DFT results

[rev-vdW-DF2] cyclic CH(O)CHCHCHCHCH adsorbed on the Rh(111) surface (remark: this method missed its lab check): formation energy (against H2O(g), CH4(g) and H2(g)) = 5.18 eV